DFT results

Al1 Ge1 Lu1 O5 [Pbam]
functional: DFT-r2SCAN
energy of formation: -2.99 eV per atom

HfTa7Ge8As7Se [Pm]
functional: DFT-r2SCAN
energy of formation: -0.45 eV per atom

Ru3 Ti4 [I4/mmm]
functional: DFT-r2SCAN
energy of formation: -0.73 eV per atom

Pd1 Te1 [R3m]
functional: DFT-r2SCAN
energy of formation: -0.34 eV per atom
experiment: Pd1 Te1 (P63/mmc): formation enthalpy = -9 kcal/mol (298 K)

Sb2SiO5 [Cmc21]
functional: r2SCAN+rVV10
energy of formation: -2.01 eV per atom

ordered Ge₀.₉Si₀.₁ [Cmcm]
functional: DFT-r2SCAN
energy of formation: 0.04 eV per atom

C15 MgCu₂
functional: DFT-r2SCAN
energy of formation: -0.13 eV per atom
experiment: formation enthalpy = -35.1 kJ/mol (cubic, 298 K)

As1 Na1 Si3 [R3m]
functional: DFT-r2SCAN
energy of formation: -0.14 eV per atom

ordered CdSe₀.₇₅S₀.₂₅ [Pmn2₁]
functional: HSEsol
energy of formation: -0.73 eV per atom

α-quartz SiO2 [P3221]
functional: DFT-HSE06
energy of formation: -2.92 eV per atom
experiment: formation enthalpy = -910.7 kJ/mol (c II, 298.15 K, crystalline form stable below 848 K)

BaCaMgWN4 [Pca21]
functional: DFT-r2SCAN
energy of formation: -1.13 eV per atom

ordered Mg₀.₅Hg₀.₅O [R-3m]
functional: DFT-HSE06
energy of formation: -1.52 eV per atom

Mn1 S2 Zn1 [P-4m2]
functional: DFT-HSE06
energy of formation: -1.08 eV per atom

Ba1 In1 Li1 Mg1 Te3 [R3m]
functional: r2SCAN+rVV10
energy of formation: -1.14 eV per atom

VW6O12 [R3]
functional: r2SCANh
energy of formation: -2.06 eV per atom

YTi3O6 [Ia-3]
functional: r2SCAN+U
energy of formation: -3.30 eV per atom